* Si(100)-2×1 saturated with coadsorbed NH2 and H (one pair per dimer, all NH2 on one side of the row), reaction N-H* + ZrCp(NMe2)3 → N-Zr(C5H5)(NMe2)2* + HNMe2 (first ligand exchange), periodic cell with a 1.18 nm² cross section: transition-state theory on HSE06-D3(BJ)//r2SCAN+rVV10 with a ωB97M-V cluster correction (remark: r2SCAN+rVV10 missed its lab check on barriers) log_10 k(100 °C) for barrier crossing by the adsorbed reactant (k in s⁻¹) 6.0, log_10 k(200 °C) for barrier crossing by the adsorbed reactant (k in s⁻¹) 7.2, log_10 k(300 °C) for barrier crossing by the adsorbed reactant (k in s⁻¹) 7.9, log_10 k(400 °C) for barrier crossing by the adsorbed reactant (k in s⁻¹) 8.4
* clean (0001)-oriented α-Al2O3 surface, Si atom (bonded to 2 H and 2 N, and to O of the surface) of intact adsorbed SiH2(NMe2)2, 0.73 nm⁻² coverage: r2SCAN+rVV10 (remark: partly dissociated, with a bond stretched by over 18%; a bond of the surface opens) Si–H bond length 1.48 Å, minimum Si–N bond length 2.01 Å, longest Si-N bond distance 2.04 Å, adsorbate–surface Si–O bond length 1.73 Å, height relative to the topmost heavy atom of the surface before adsorption 2.0 Å
* alpha-As2Te3, Ni at an interstitial site: HSE06 nearest-neighbour Ni–As distance, charge state +1 2.31 Å, nearest-neighbour Ni–As distance, charge state 0 2.27 Å
* vacancy-compensated Eu-doped Pca2₁ HfO2, Eu on 6.25% of cation sites and vacancies on 1.56% of O sites, σ = 0, Hf30Eu2O63 SQS (one configuration), lowest path found for P reversal of 32 f.u., no constraint on the path: HSE06 on r2SCAN+rVV10 geometries (remark: 4f levels left out) computed E_gap (at the transition state) 5.04 eV
* amorphous ternary oxide containing gallium and zinc in a mole ratio of 2 to 1, Ga atom (with a share of the trapped electrons; neighbours O at 1.90, 1.92 and 1.94 Å; nearest metal Zn at 2.35 Å; 1.39 Å from the defect) at an O vacancy with one H 4.1 Å away (charge -1; as H on metal; the missing O was bonded to 2 Ga and 1 Zn; the metals nearest to the vacant site are Zn at 1.3 Å, Ga at 1.4 Å, Ga at 2.5 Å, Ga at 3.3 Å and Ga at 3.7 Å): HSE06 on r2SCAN geometries (remark: such values missed their lab check; a learned potential made the glass; metals trap two of the electrons; includes a lasting rearrangement of the glass) ⁷¹Ga quadrupolar coupling constant C_Q -28.3 MHz, electric field gradient asymmetry parameter 0.12
* rock-salt PbSe, Gd replacing Pb, chemical potentials referenced to the elemental phases: HSE06 (remark: the guest's 4f shell is frozen; not checked against measurements) formation energy for E_F in the middle of the band gap -3.88 eV, q minimizing the formation energy E_f(q) at E_F = E_g/2 above the VBM 1 e, E_form at the VBM (q = +1) -4.24 eV
* gaseous P(OEt)2, name: diethoxophosphorus: G0W0@ωB97X-D3(BJ)//ωB97X-D3(BJ) (remark: not checked against measurements) ionization energy of occupied level 7, counted from the highest, degenerate levels grouped 12.4 eV, ionization energy of occupied level 8, counted from the highest, degenerate levels grouped 12.9 eV, ionization energy of occupied level 9, counted from the highest, degenerate levels grouped 13.4 eV, ionization energy of occupied level 10, counted from the highest, degenerate levels grouped 13.9 eV, ionization energy of occupied level 11, counted from the highest, degenerate levels grouped 14.5 eV, ionization energy of occupied level 12, counted from the highest, degenerate levels grouped 14.7 eV
* β-Ga2O3 [C2/m], C on O's site next to Zn on Ga's site, charge 0, at a 3-fold site of O and a 4-fold site of Ga, C1 symmetry, local vibrational mode: the only one, mainly a stretch of O-C: RPBE at r2SCAN's lattice (remark: its lab check passed, but had no case like this; may lie within the host's longitudinal optical band) harmonic frequency 832 cm^-1
* Si2N2O [Cmc21], N on O's site next to interstitial H, in its lowest form at each charge: r2SCAN (remark: the pair may not be bound; not checked against measurements) lowest principal value of the defect elastic dipole, q = -2, Fermi energy at the valence-band maximum (expansion positive) 5.1 eV, intermediate principal value of the force dipole tensor (elastic dipole, positive for dilation of the crystal) in the -2 charge state, E_F at the valence band top 8.4 eV, P_1 in the -2 charge state for E_F = E_v (elastic dipole principal values ordered P_1 ≥ P_2 ≥ P_3, positive for dilatation of the crystal) 21.8 eV
* tetragonal TiAlN2 [I41/amd, #141], Br at an interstitial site, Br on the N site with the host atom pushed off it, p(HBr) = p(H2) = 1 bar, assuming no compound formation: r2SCAN (remark: not checked against measurements; the small cell strains the interstitial, raising its energy) log10 of the bromine solubility (atoms per host atom) at 100 °C -148.5, log10 of the bromine solubility (atoms per host atom) at 400 °C -84.7, log10 of the bromine solubility (atoms per host atom) at 800 °C -55.1
* bare (10-10) face of AlN, reacted SiH3(NMe2) (split into C2H8NSi (on Al and N) and H (on Al)), 1.08 nm⁻² coverage: r2SCAN on r2SCAN+rVV10 geometries (remark: other products may be lower) adsorption-induced vacuum level shift ΔE_vac (relative to the surface without adsorbate) -0.61 eV
* amorphous In-Ga-Zn-O (In:Ga:Zn = 1:4:1), H atom (of a hydroxyl; nearest O at 0.966 and 2.41 Å; its O has Ga at 1.98 Å (which has 5 O), In at 2.29 Å (6 O)) at interstitial H (charge -1; as a hydroxyl; nearest metals Ga at 2.4 Å, Ga at 2.4 Å, Ga at 2.5 Å, In at 2.6 Å and Ga at 2.8 Å): LAK on r2SCAN geometries (remark: such values missed their lab check, which had only other elements; a learned potential made the glass; metals trap two of the electrons, and in HSE06 such forms are almost never as stable as charge +1; includes a lasting rearrangement of the glass) C_Q(²H) 0.303 MHz, electric field gradient asymmetry parameter 0.06
* Zr–O bond cleavage in Zr(OH)3-OZr(OH)3 (ZrO2 cluster model) by acetic acid in aqueous solution, 3 additional explicit water molecules, 1 M etchant, alternative to the lowest pathway found, incoming group binds to the metal first: r2SCAN-D4/SMD//B3LYP-D4 (remark: this method missed its lab check; the metal has fewer neighbors than in many solids, so may react far more easily than its film; the metal may hold too few waters; ωB97M-V's barriers on metals are below measured ones; forms with a further bridge, which can be much lower, were left out) Gibbs free energy of activation ΔG‡ at 25 °C for the greatest climb from the reactants or any previously reached minimum 43.1 kJ/mol
* the aqueous cleavage of the Si-O bond of Si(CH3)2-O in the ring Si(CH3)2O(SiH2O)3 (a cluster model of a low-k organosilicate) by OH⁻, 3 further explicit waters, etchant at 1 mol/L, associative path: PBE0-D3(BJ)/SMD//B3LYP-D4 (remark: this method missed its lab check) free energy of the pre-reaction complex with respect to the isolated reactants at 25 °C 39.3 kJ/mol, ΔG_TS1 relative to the sum of the isolated reactants (Si–O bond making, T = 25 °C) 73.7 kJ/mol, ΔG(INT) vs. separated reactants (adduct, 25 °C) 54.6 kJ/mol, ΔG of TS2 vs. separated reactants (Si–O cleavage, 25 °C) 63.1 kJ/mol, G_rel of the product complex (25 °C, reference: infinitely separated reactants) -6.6 kJ/mol
* C solute diffusion along the fcc-Ir Σ7 (321)/[-111] symmetric tilt GB: r2SCAN (remark: this method missed its lab check) energy of substitutional C relative to the lowest-energy C configuration there 0.83 eV, energy of interstitial C above the most favourable C configuration there 0.00 eV
* diamond-cubic Ge [Fd-3m, #227], substitutional Cu dopant, at the measured lattice, charge 0, spin 1/2, about Cs symmetry, nucleus: Ge with 1 Cu at 2.36 Å and 3 Ge at 2.43 to 2.48 Å, 2.36 Å from the atom with the most spin, mean of 2 alike: HSE06 (remark: probably depends on the cell's size; sensitive to the k-mesh) net spin within the atom's Voronoi cell 0.136 electrons, site-projected net spin of s character (PAW sphere) 0.013 electrons, site-projected net spin of p character (PAW sphere) 0.074 electrons, d contribution to the site's PAW-sphere spin magnetisation 0.001 electrons